First-principles data

When gaseous SiMe3Cl (name: chlorotrimethylsilane) is calculated with binary-encounter-Bethe (BEB) theory on G0W0 levels//ωB97X-D3(BJ) (remark: not checked against measurements), the total electron-impact ionization cross section at 100 eV is 15.6 Å², the total electron-impact ionization cross section at 200 eV is 12.0 Å², the total electron-impact ionization cross section at 500 eV is 6.86 Å² and the total electron-impact ionization cross section at 1000 eV is 4.11 Å².
When the reaction Y-O-H* + ZrCl4 → Y-O-ZrCl3* + HCl (next cycle's ligand exchange; following O-H* + YCp3 → O-Y(C5H5)2* + CpH and then O-Y(C5H5)2* + H2O → O-Y(C5H5)(OH)* + CpH and then O-Y(C5H5)(OH)* + H2O → O-Y(OH)2* + CpH; the grafted Y is bonded to three O and one OH of the surface) on (101) face of α-cristobalite (SiO₂) bearing 4.9 single silanols (≡Si–OH) per square nanometre (1.63 nm² supercell) is calculated with HSE06-D3(BJ)//r2SCAN+rVV10 (remark: not checked against measurements; a surface group had already gained or lost an atom, unlike in the equation; the starting fragment isn't quite the equation's), the reaction energy (from the separated reactants to the separated products) is -0.77 eV, the reaction energy (from the separated reactants to the separated products, at the best site found) is -0.93 eV, the reaction energy (from the separated reactants to the adsorbed products, before desorption) is -1.41 eV and the desorption energy of the gaseous product is 0.64 eV.